DFT (PBEsol) predicts that the point defect N_O in HfZr₃O (R3̄m) (1 out of 7) has a substitution energy of 1.74 eV.
DFT (PBEsol) predicts that a (112̄0)-oriented CsSrBr₃ surface (R3c) (film thickness 16.7 Å) has a surface energy of 0.20 J/m².
DFT (PBEsol) gives a (110)-oriented Cu₂GeS₃ surface (Cmc2₁) (film thickness 11.1 Å) an electron affinity of 4.46 eV.
HISS gives a (112̄0)-oriented Hf₄GaGeC₂ surface (P6̄m2) (film thickness 6.5 Å) a work function of 3.35 eV.